r²SCAN+rVV10 predicts that Ca3GeSe3S in R3m has a volume per atom of 24.8 Å3/atom. PBEsol gives the neutral point defect Va_N in trigonal Hf2LiN3 in P-3m1 a vacancy-induced change in total magnetic moment of 0.00 Bohr magnetons. r2SCAN predicts that orthorhombic MgCaS2 in Pmma has a calculated band gap of 3.21 eV. r2SCAN gives orthorhombic Cd2SiO4 in Fddd a formation energy of -2.07 eV/atom. HSE06 predicts that cubic V2Al3Y3O12 in Ia-3d has a volume per atom of 11.3 Å3/atom. r2SCAN gives rhombohedral Al9NiNb4Zr2Mg2Sc2 in R-3m a net magnetic moment μ of 0.00 Bohr magnetons per atom. r²SCAN+rVV10 predicts that a (001) slab of tetragonal Rh2RbSb2 in I4/mmm has a surface energy σ of 0.43 J/m². r²SCAN+rVV10 predicts that orthorhombic Np2Te3 in Pnma has a mass per unit volume of 8.95 g/cm3, a formation energy ΔE_cp relative to the most competing phases of -81 meV atom⁻¹, an atomization energy per atom of 4.86 eV/atom and a DOS at E_F of 0.00 per eV per atom.